First-principles data

Q: What does transition-state theory on r2SCAN+rVV10 (no better than guessing on published processes) give for the initial uptake of tricarbonyl(2,3-dimethylbutadiene)ruthenium after the inhibitor bis(dimethylamino)dimethylsilane (100 Pa; a full layer wherever it stays) on bare Ru(0001) versus methylated amorphous SiO2 (a model of SiOCH), with 2.8 Si-CH3 and 1.4 OH per nm² (precursor at 10 Pa) (remark: this method missed its lab check on sticking probabilities; first steps on ideal surfaces, not a film's selectivity; one patch of a glass that a learned potential made; the slab may have a lower form; this approach missed its lab check on selectivity; uptake on Ru(0001) may be too high; uptake on SiOCH may be too high)?
A: The log10(R_Ru(0001)/R_SiOCH) for uptake at 150 °C is 5.5, the log10(R_Ru(0001)/R_SiOCH) for uptake at 250 °C is 4.4 and the log10(R_Ru(0001)/R_SiOCH) for uptake at 350 °C is 3.7.